Computed values

tetragonal Cu3AsS4, iridium-for-arsenic substitution, 1 in every 4 substituted | DFT-PBEsol | density of states within about 0.4 eV of the Fermi level 0.300 states/eV per atom
Sc2CoAl8 (P4/mmm), neutral aluminum self-interstitial, 33-atom supercell | DFT (r2SCAN) | density of states within about 0.4 eV of the Fermi level 0.345 states/eV per atom
Zr2PtNi3Si4 (P-4m2), neutral zirconium-on-nickel antisite defect (5-fold site), 40-atom supercell | DFT (r2SCAN) | density of states within about 0.4 eV of the Fermi level 0.495 states/eV per atom
Sn4SbAs2 (I-42m), cadmium-for-antimony substitution, 1 in every 5 substituted | HSE12 | density of states within about 0.4 eV of the Fermi level 0.162 states/eV per atom
Ti3Sn (Pm-3m), Rh substituting for Ti, 1 in 24 | DFT-PBEsol | density of states within about 0.4 eV of the Fermi level 1.416 states/eV per atom
SnGe3 (I-42d) | hybrid DFT (HSE06) | density of states within about 0.4 eV of the Fermi level 0.019 states/eV per atom
Pd3Sn (I4/mmm), neutral Sn vacancy, 32-atom cell | HSE12s | density of states within about 0.4 eV of the Fermi level 0.287 states/eV per atom
HfTiN (P3m1), neutral titanium self-interstitial, 27-atom supercell | HISS | density of states within about 0.4 eV of the Fermi level 0.283 states/eV per atom
FePdTe4 (P2/m) | TM | density of states within about 0.4 eV of the Fermi level 0.667 states/eV per atom | spin polarisation near the Fermi level -27.19 % | largest spin moment on one atom 0.611 μB
Nb2C (niobium subcarbide) (Pnma), germanium-for-carbon substitution, 1 in every 8 substituted | hybrid DFT (HSE06) | density of states within about 0.4 eV of the Fermi level 0.289 states/eV per atom
Ca6Zn5Ga (Cmmm) | hybrid DFT (HSE06) | density of states within about 0.4 eV of the Fermi level 0.496 states/eV per atom
NpRh3 (R-3m) | PBEsol+SOC | density of states within about 0.4 eV of the Fermi level 1.916 states/eV per atom | largest spin moment on one atom 1.641 μB | largest orbital moment on one atom, in size 1.781 μB
Sc2MoAl3 (R-3m) | r²SCAN+D3(BJ)-ATM | density of states within about 0.4 eV of the Fermi level 0.670 states/eV per atom
GeSi6C6Sn (Cm), neutral interstitial lithium atom, 42-atom supercell | DFT-PBEsol | density of states within about 0.4 eV of the Fermi level 0.110 states/eV per atom
Ba6RhPd (C2/m), neutral vacant barium site (site 1 of 2), 32-atom supercell | DFT-PBEsol | density of states within about 0.4 eV of the Fermi level 0.791 states/eV per atom
ZnPbAsSb (I212121) | DFT (LDA) | density of states within about 0.4 eV of the Fermi level 0.173 states/eV per atom